Calculated properties

LiCaBi (Pnma, no. 62), (100) slab, 3.8 Å film
functional: vdW-DF-C09
CBM depth below vacuum: 1.1 eV

HfSnPtSe6, sheet
functional: PBEsol
CBM depth below vacuum: 4.8 eV

ordered Cd0.5Zn0.5Se0.5Te0.5 (Cc, no. 9), (010) slab, 17.2 Å film
functional: HISS
CBM depth below vacuum: 3.8 eV

NaCuZrTe3 (Pnma, no. 62), (100) slab, 22.1 Å film
functional: r2SCAN+D3(BJ)
CBM depth below vacuum: 3.5 eV

La2GaN3 (C2/c, no. 15), (001) slab, 17.8 Å film
functional: PBEsol
CBM depth below vacuum: 2.4 eV

KCrO2 (P63/mmc), (11-20) surface, 4.6 Å film
functional: HSEsol
remark: not the ground state
CBM depth below vacuum: 1.2 eV

ordered In0.2Ga0.8P (R3m, no. 160), (11-20) slab, 3.9 Å film
functional: LDA
CBM depth below vacuum: 3.9 eV

FrZnI3 (Cmc21), (110) surface, 14.5 Å film
functional: PBEsol
CBM depth below vacuum: 2.3 eV

MgCN2 (magnesium cyanamide) (I-42d, no. 122), (110) slab, 12.6 Å film
functional: vdW-DF2
remark: doubtful: the cells may differ in a second way, such as a distortion that only some of them made, so their differences needn't come from the stated change
CBM depth below vacuum: 2.5 eV

Ta2W2MoS10, isolated sheet
functional: HISS
CBM depth below vacuum: 5.7 eV

Ba2CuP2O8 (C2/m, no. 12), (001) slab, 19.8 Å film
functional: PBEsol
remark: not the ground state
CBM depth below vacuum: 4.6 eV

FrYO2 (P63/mmc, no. 194), (11-20) slab, 8.9 Å film
functional: r2SCAN+D3(BJ)
CBM depth below vacuum: 0.8 eV

Si2CSn (Fmm2), (100) surface, 16.5 Å film
functional: r2SCAN+SOC
CBM depth below vacuum: 4.1 eV

K2VCl3F (Immm, no. 71), (010) slab, 4.9 Å film
functional: LDA+U
remark: not the ground state
CBM depth below vacuum: 1.9 eV

LiAlP2S6, Se atom occupying a P lattice site in a sheet, 1 in 8
functional: PBEsol
remark: doubtful
CBM depth below vacuum: 5.1 eV

CsBaIrH6 (F-43m, no. 216), (110) slab, 8.8 Å film
functional: PBEsol
CBM depth below vacuum: 1.7 eV

CrBr2 (chromium(II) bromide) (P42/mnm, no. 136), (001) slab, 3.7 Å film
functional: vdW-DF-cx
CBM depth below vacuum: 5.1 eV

ordered Cd0.8Zn0.2Se0.4Te0.6 (R3m, no. 160), (11-20) slab, 6.6 Å film
functional: PBEsol
CBM depth below vacuum: 3.9 eV

KPrO2 (R-3m), (11-20) surface, 3.6 Å film
functional: HSE06
remark: doubtful
CBM depth below vacuum: 1.0 eV

Sn3S2Se4 (C2/m, no. 12), isolated sheet, 2 layers
functional: HSE06@PBE
CBM depth below vacuum: 5.0 eV

MgGeN2 (magnesium germanium nitride) (P21/c, no. 14), (001) slab, 8.3 Å film
functional: r2SCAN
CBM depth below vacuum: 3.8 eV

Y2PtAs2 (P63mc, no. 186), (11-20) slab, 8.5 Å film
functional: HSE06
CBM depth below vacuum: 3.6 eV

Ca2BN2Cl (Pnma, no. 62), (001) slab, 13.4 Å film
functional: optB88-vdW
CBM depth below vacuum: 2.6 eV

Mg2AgAlS4 (I-42m), (100) surface, 11.3 Å film
functional: r2SCAN
CBM depth below vacuum: 4.5 eV

In3Al2P2As3 (Imm2), (100) surface, 4.1 Å film
functional: PBEsol
CBM depth below vacuum: 3.7 eV

YSI, isolated sheet
functional: HSEsol
CBM depth below vacuum: 3.6 eV

Tl2O2ClBr (Pmm2), sheet, 3 layers
functional: MS1
remark: doubtful
CBM depth below vacuum: 7.0 eV

MgMnF4 (C2/c), (110) surface, 9.2 Å film
functional: HISS
CBM depth below vacuum: 1.7 eV

NaAlSe2 (C2/m, no. 12), (001) slab, 16.9 Å film
functional: HSE06
CBM depth below vacuum: 3.2 eV

Ca2CdAsSb (Cmc21, no. 36), (100) slab, 8.8 Å film
functional: rSCAN
CBM depth below vacuum: 3.0 eV

ThOHCl (R-3m, no. 166), isolated sheet, 1 layer
functional: r2SCAN+D3(BJ)
CBM depth below vacuum: 3.8 eV

HfSn2S4Se2 (C2/m), sheet, 2 layers
functional: LDA
CBM depth below vacuum: 5.9 eV